With r2SCAN, we obtain for titanium solute at the Σ11[1-10](113) symmetrical tilt grain boundary in face-centered cubic rhodium (substitutional at a Rh site 1.3 Å from the GB plane, one solute per 0.84 nm²) (remark: this method missed its lab check) an impurity segregation energy with respect to the substitutional position in bulk Rh (negative = attractive) of -0.05 eV.